| Formula | Space group | Case | Functional | Remark | Result |
|---|---|---|---|---|---|
| Y2CrN2O2 | #187 | at 2.5 GPa | PBE | - | calculated band gap 0.00 eV |
| CaZnCl4 | #10 | - | LDA | doubtful | mh* (harmonic average over directions) 1.850 m_e |
| K2AuPCl6 | #225 | - | rev-vdW-DF2 | - | calculated band gap 0.00 eV |
| WTaC2 | #123 | - | PBE | - | formation energy from the elements -0.21 eV atom⁻¹ |
| Pb8SeTe7 | C2/m | -1.6% uniaxial strain along [010] | PBE | - | a 30.42 Å; b-axis length 4.540 Å; lattice constant c 8.020 Å; ρ 7.910 g/cm3; ⟨dNN⟩ 3.227 Å; minimum first-shell distance around Pb 3.148 Å |
| Pb3S2Se | P-3m1 | - | PET-OMAD-S (machine-learned potential) | without LO-TO splitting | highest optical phonon frequency at Γ 205 cm-1 |
| LiAgGa2S4 | #121 | +2.4% isotropic strain within the (001) plane | PBEsol | - | mean in-plane normal stress in the tension-positive convention 1.868 GPa |
| gallium selenide | - | nanosheet, constrained to the GaTe lattice | HSE03 | - | calculated band gap 0.91 eV |